Simulation summary

Q: What does DFT (r2SCAN) give for Ba3Fe2GeO9 in P-3m1 (remark: doubtful)?
A: The density of states N(E) averaged over approximately EF ± 0.4 eV is 0.240 states/eV per atom.

Q: What does hybrid DFT (HSE06) give for Ba5SrLa2In8 in No. 139 (-1% biaxial strain in the (100) plane)?
A: The density of states N(E) averaged over approximately EF ± 0.4 eV is 0.535 states/eV per atom, the E(ε) − E(0) is 1.762 meV atom⁻¹ and the average of the two in-plane principal stresses (tension taken as positive) is -0.780 GPa.

Task: estimate the DFT (PBEsol) result for Mg6SiGe3 in Amm2.
Answer: density of states N(E) averaged over approximately EF ± 0.4 eV 0.308 states/eV per atom

Q: What does BLYP give for AgCu2GaS4 in No. 31 (-1% uniaxial strain along [001])?
A: The density of states N(E) averaged over approximately EF ± 0.4 eV is 0.665 states/eV per atom.

Q: What does HSE12 give for In5Ga3Bi8 in No. 12 (remark: doubtful)?
A: The density of states N(E) averaged over approximately EF ± 0.4 eV is 0.493 states/eV per atom.

Q: What does DFT (LDA) give for Ti2Ru4Ni2Al3Si in No. 107 (-3% biaxial strain in the (001) plane, other dimensions held)?
A: The density of states N(E) averaged over approximately EF ± 0.4 eV is 0.423 states/eV per atom.

Q: What does r2SCAN+SOC give for D8m W5Si3 (+1.6% biaxial strain in the (110) plane)?
A: The density of states N(E) averaged over approximately EF ± 0.4 eV is 0.563 states/eV per atom.

Q: What does LDA+SOC give for MnPd4CuGa2 in P4/mmm?
A: The density of states N(E) averaged over approximately EF ± 0.4 eV is 0.424 states/eV per atom, the largest local spin magnetic moment μ_spin is 3.557 μ_B and the maximum absolute local orbital moment is 0.009 μ_B.

Q: What does AM05 give for Sc2CrCo9 in P4/mmm (remark: doubtful)?
A: The density of states N(E) averaged over approximately EF ± 0.4 eV is 1.390 states/eV per atom, the spin polarization P close to the Fermi level is -44.39 % and the largest local spin magnetic moment μ_spin is 1.234 μ_B.

Q: What does DFT (LDA) give for TaSn2Pt2Se10 in No. 164?
A: The density of states N(E) averaged over approximately EF ± 0.4 eV is 0.238 states/eV per atom.

Task: estimate the DFT (PBEsol) result for La5Cd2Sn in No. 140 (-3.6% biaxial strain in the (001) plane).
Answer: density of states N(E) averaged over approximately EF ± 0.4 eV 1.381 states/eV per atom, E(ε) − E(0) 15.38 meV atom⁻¹ and average of the two in-plane principal stresses (tension taken as positive) -1.586 GPa

Q: What does WC give for Zr2Ni2GeSb in I-42d?
A: The density of states N(E) averaged over approximately EF ± 0.4 eV is 0.405 states/eV per atom.

Q: What does OFR2 give for Pd5Al in No. 59?
A: The density of states N(E) averaged over approximately EF ± 0.4 eV is 0.840 states/eV per atom.

Task: estimate the hybrid DFT (HSE06) result for Sc2AsSb in P4/mmm (P2/m order with 67% unlike pairs).
Answer: density of states N(E) averaged over approximately EF ± 0.4 eV 0.102 states/eV per atom

Q: What does DFT (PBEsol) give for Hf6PtSn in No. 147 (+4.5% biaxial strain in the (0001) plane)?
A: The density of states N(E) averaged over approximately EF ± 0.4 eV is 0.868 states/eV per atom, the E(ε) − E(0) is 50.33 meV atom⁻¹ and the average of the two in-plane principal stresses (tension taken as positive) is 8.439 GPa.

Q: What does DFT (PBEsol) give for Co4CN in No. 43?
A: The density of states N(E) averaged over approximately EF ± 0.4 eV is 0.922 states/eV per atom.

Q: What does DFT (PBEsol) give for Zr2HfTaC2N2 in C2/m (on the lattice of Ti2HfTaC2N2)?
A: The density of states N(E) averaged over approximately EF ± 0.4 eV is 0.257 states/eV per atom.

Task: estimate the r2SCAN+rVV10+SOC result for Sr2YScPd4Zn4 in No. 12.
Answer: density of states N(E) averaged over approximately EF ± 0.4 eV 0.578 states/eV per atom

Q: What does DFT (r2SCAN) give for MgMnCoPt in No. 111 (-1% biaxial strain in the (100) plane)?
A: The density of states N(E) averaged over approximately EF ± 0.4 eV is 0.624 states/eV per atom, the spin polarization P close to the Fermi level is -37.57 %, the largest local spin magnetic moment μ_spin is 3.727 μ_B, the E(ε) − E(0) is 1.074 meV atom⁻¹ and the average of the two in-plane principal stresses (tension taken as positive) is -1.133 GPa.

Task: estimate the DFT (r2SCAN) result for Si2CGe in Cm (+1.5% biaxial strain in the (001) plane).
Answer: density of states N(E) averaged over approximately EF ± 0.4 eV 0.071 states/eV per atom, E(ε) − E(0) 5.148 meV atom⁻¹ and average of the two in-plane principal stresses (tension taken as positive) 3.655 GPa

Task: estimate the hybrid DFT (HSE06) result for L12 FePd3 (spins ferromagnetic).
Answer: density of states N(E) averaged over approximately EF ± 0.4 eV 0.375 states/eV per atom, spin polarization P close to the Fermi level -38.82 % and largest local spin magnetic moment μ_spin 3.750 μ_B
When FePd3 (Cu3Au (L1_2) type, ordered, Pm-3m) is measured, the ordered moment is 3 μB (for Fe, extrapolated to 0 K, neutron diffraction and magnetization).

Q: What does SOGGA give for Ta4FeP in No. 124 (+1.2% biaxial strain in the (001) plane)?
A: The density of states N(E) averaged over approximately EF ± 0.4 eV is 0.855 states/eV per atom.

Task: estimate the DFT (r2SCAN) result for PbHgTe2 in No. 12.
Answer: density of states N(E) averaged over approximately EF ± 0.4 eV 0.307 states/eV per atom

Task: estimate the hybrid DFT (HSE06) result for Ta3NbRu2 in Pm.
Answer: density of states N(E) averaged over approximately EF ± 0.4 eV 0.619 states/eV per atom